First-principles data

compound	space group	system	theory	remark	total magnetic moment per atom [μ_B/atom]
BiNi$_{2}$GaO$_{6}$	R3	-3.6% biaxial strain in the (11-20) plane	r2SCAN+rVV10	-	0.2
FeCo9Pt2	P3m1	+2% biaxial strain in the (11-20) plane	hybrid DFT (HSE06)	doubtful: the cells may be in different spin or electronic states, so their differences needn't come from the stated change	1.8
CoPt$_{2}$Pd	P4/mmm	spins 90° spiral	DFT (PBEsol)	-	0.0
V$_{2}$Sn$_{3}$S$_{6}$Se$_{4}$	P3m1	+1% uniaxial strain along [11-20]	rev-vdW-DF2	-	0.1
HoPo	I4/mmm	+3% biaxial strain in the (001) plane, other dimensions held	DFT-LDA	-	0.0
ordered TiS$_{1.25}$Se$_{0.5}$Te$_{0.25}$	P3m1	on the lattice of Mo4S5Se2Te	HSE06+D3(BJ)	-	0.1
CuNiO$_{2}$	C2/c	-	MS-PBEl	-	0.2
Rb$_{2}$FeBr$_{5}$	I4mm	-	DFT (PBEsol)	not the ground state	0.6
TaFeTe2	P3m1	spins up-up-down	MVS	-	0.1
Cr$_{2}$TiNbN$_{4}$	P2/m	spins parallel	DFT (r2SCAN)	-	0.5
NiTaF$_{6}$	P4/mmm	P4/mmm order with 67% unlike pairs	DFT (r2SCAN)	-	0.4
CrFeCo$_{4}$Al$_{2}$	R$\bar{3}$m	-	AM05	-	1.0